crystal	symmetry	functional	result
PbThF6	P-6	HSE06	theoretical direct gap Eg^dir 7.32 eV; volumetric mass density 6.66 g/cm³; energy relative to competing phases 7 meV atom⁻¹
KSrGdWO6	F-43m	HSE06	theoretical direct gap Eg^dir 3.94 eV